crystal, space group, case, theory, result
Ta2WZrSi4, Pmm2, -, TPSS, density of states within about 0.2 eV of the Fermi level 0.408 states/eV per atom
monoclinic ordered AlW0.5Mo0.5, C2/m, (001) in-plane biaxial strain of -2%, rev-vdW-DF2, density of states within about 0.2 eV of the Fermi level 0.537 states/eV per atom; mean Fermi velocity 6.666 10⁵ m/s